Computed values

We ran MACE-MPA-0 (machine-learned potential) on rhombohedral C3OV4 (No. 166) (remark: without LO-TO splitting) and found that its highest-frequency Γ mode without LO–TO splitting is 609 cm^-1.

When trigonal Au2P2Sn (No. 164) is calculated with r2SCAN, the DOS within ~0.2 eV of EF is 0.439 states/eV per atom.

We ran PBEsol on hexagonal BaCaHSb (No. 186) and found that its lowest zone-centre optic mode frequency (negative when imaginary) is 44.98 cm^-1.

When cubic sodium niobate (P = 4 GPa) is calculated with PBEsol (remark: without LO-TO splitting), the highest-frequency Γ mode without LO–TO splitting is 565 cm^-1.

We ran PBEsol on tetragonal Al5Co2Ir2Rh (No. 123) and found that its transverse elastic wave velocity in the polycrystal is 3.575 km s⁻¹ and its θD from the mean sound velocity is 509.5 K.

When Ta4AlW5 (P4/mmm) (+2.4% biaxial strain in the (100) plane) is calculated with MACE-MPA-0 (machine-learned potential), the strain energy per atom is 22.89 meV atom⁻¹ and the ⟨σ∥⟩ (tension positive) is 8.788 GPa.

When rhombohedral cesium hexafluorobromate (CsBrF6) (No. 166) is calculated with HSE06, the mass per unit volume is 3.407 g cm⁻³, the mean NN distance is 2.048 angstrom, the length of lattice vector a is 5.863 angstrom, the lattice parameter c is 16.05 angstrom and the ⟨dNN⟩ (Br site, 6-fold coordination) is 1.863 angstrom.

We ran SevenNet-0 (machine-learned potential) on K7Ag5Sb4O16 (P2) and found that its mean atomic volume is 16 Å³ per atom.

When rhombohedral Au2PdSn4 (No. 166) is calculated with PBEsol, the incompressibility is 89 GPa.

When tetragonal AgLa2LiO2Te2 (No. 115) is calculated with HSE06, the formation energy from the elements is -2.3 eV per atom.

We ran vdW-DF-C09 on tetragonal S2Se2SnZr (No. 81) ((110) in-plane biaxial strain of +0.8%) and found that its mean atomic volume is 28 Å³ per atom.

We ran HSE06 on monoclinic Ag6Au2Ti (No. 12) and found that its formation energy from the elements is 0.0 eV per atom.

We ran PBEsol on orthorhombic AgCo3Ni2Ta2 (No. 65) and found that its incompressibility is 233 GPa.

We ran PBEsol on Mg2PN3 (Cmce) and found that its onset energy of strong light absorption (abs. coeff. 10/μm) is 4.982 eV, its power reflection coefficient at 589 nm is 15.43 %, its RI at 589 nm is 2.293, its 589 nm extinction coefficient is 0.000, its RI at 193 nm is 2.914 and its 193 nm extinction coefficient is 1.165.

When monoclinic CoGe4Ni2 (No. 12) is calculated with r2SCAN, the mass per unit volume is 7.909 g cm⁻³, the mean NN distance is 2.369 angstrom, the length of lattice vector a is 11.78 angstrom, the unit-cell parameter b is 3.089 angstrom, the lattice parameter c is 5.987 angstrom and the conventional-cell β is 115.8 degrees.

When rhombohedral AuSbSn (No. 166) (fixed CuSbSn cell) is calculated with PBEsol, the DOS within ~0.2 eV of EF is 0.262 states/eV per atom.